Computed values

Formula; Space group; Case; Method; Remark; Result
ordered MgSe₀.₅Te₀.₅; No. 166; neutral Mg self-interstitial, 52-atom cell; PBEsol+D3; doubtful; total spin magnetic moment of the cell 0.000 μ_B
ordered Hf₀.₇₅Ti₀.₂₅S₁.₇₅Se₀.₂₅; No. 8; neutral vacancy on the S sublattice (site 6 of 7), 36-atom cell; mTASK; -; "total spin magnetic moment of the cell 2 μ_B; maximum spin magnetic moment on a single atom 0.830 μ_B"
YSO; Cmce; neutral Cu interstitial, 36-atom cell; PBEsol; doubtful: it relaxed to a cell whose proportions differ from the given one's by over 8%; "total spin magnetic moment of the cell 0.333 μ_B; maximum spin magnetic moment on a single atom 0.083 μ_B"
O₃TiV; No. 148; Cl at the O position, 1 in 24; PBEsol; -; "total spin magnetic moment of the cell 0.995 μ_B; maximum spin magnetic moment on a single atom 1.552 μ_B"
Ga4Al2N5P; Cm; neutral Ga vacancy (site 3 of 4), 36-atom cell; r2SCAN+D4; doubtful; total spin magnetic moment of the cell 1.062 μ_B
InO₄V-V; -; Br at the O position (2-fold site), 1 in 16; rev-vdW-DF2+U; -; "total spin magnetic moment of the cell 1 μ_B; maximum spin magnetic moment on a single atom 0.991 μ_B"
AgPt₉V₂; No. 123; Ni at the Pt position (site 1 of 4), 1 in 18; PBEsol; doubtful; total spin magnetic moment of the cell 1.098 μ_B
ordered Ba₀.₅Sr₀.₅MgBi₂; No. 107; Pb at the Bi position (site 2 of 3), 1 in 20; r2SCAN+rVV10; doubtful; "total spin magnetic moment of the cell 0.448 μ_B; maximum spin magnetic moment on a single atom 0.026 μ_B"